Calculated properties

We ran PBEsol+DMFT on TaCo4Ga3 (space group I4/mmm) and found that its calculated E_g is 0.00 eV. We ran sX-LDA on O (space group P4₂/mnm, #136) (under an applied pressure of 8 GPa) and found that its calculated E_g is 4.11 eV. When LaMg₂O₆Ta (space group R3̄, #148) (uniaxial strain ∥ [112̄0]: +2%) is calculated with AM05, the calculated E_g is 4.19 eV. We ran LDA (VWN) on HgIr₃V₂ (space group P4/mmm, #123) and found that its calculated E_g is 0.00 eV. We ran GW (G₀W₀@r2SCAN) on Ga₄In₂S₅Se (space group Cm, #8) (+1.8% shear, axes [010] and [100]) and found that its calculated E_g is 2.27 eV. When Co₃GeMn₂ (space group P6₃/mmc, #194) is calculated with HISS, the calculated E_g is 0.00 eV. We ran hybrid DFT (HSE06) on BeHg₃STe₃ (space group Amm2, #38) and found that its calculated E_g is 0.50 eV. We ran hybrid DFT (HSE06) on RbLiGeF6 (space group P312) (+3% biaxial strain in the (11-20) plane, other dimensions held) and found that its calculated E_g is 8.46 eV. We ran DFT (LDA) on In7GaSe4S4 (space group P3m1) (+3% biaxial strain in the (0001) plane, other dimensions held) and found that its calculated E_g is 0.21 eV. When Ba₂BiCu₄Sn₃ (space group P4̄m2, #115) ((100) biaxial strain, ε = -1%) is calculated with DFT (PBEsol), the calculated E_g is 0.00 eV. When HfMgP₂Ti₂ (space group I4mm, #107) is calculated with HSEsol, the calculated E_g is 0.00 eV. When SrCu4Sb4 (space group I4/m) (on the lattice of SrAu4Sb4) is calculated with DFT (PBEsol), the calculated E_g is 0.00 eV.